Calculated properties

1. OsAl [Pm-3m], free-standing 1.47 nm diameter [100] nanowire, 38 atoms per repeat, as Al19Os19: RPBE on rescaled r2SCAN geometries (remark: this method missed its lab check on elements' work functions) work function 4.45 eV